According to DFT-r2SCAN, HgMg3Se3Te (space group No. 156) has a density of 4.630 g/cm³, a mean distance to the nearest neighbour of 2.627 Å, a lattice constant a of 4.342 Å, a lattice constant c of 14.02 Å and a mean distance from the Mg site to its 4 nearest neighbours of 2.622 Å.
At the HSE06+D3 level, C4H4S2 (space group P21) shows a density of 1.277 g/cm³, a mean distance to the nearest neighbour of 1.254 Å, a lattice constant a of 4.313 Å, a lattice constant b of 8.768 Å, a lattice constant c of 8.186 Å and a β of the conventional cell of 102.5 °.